r2SCAN+U predicts that MnVO4·H2O (C2/c, no. 15) has a volume of 11 Å^3/atom.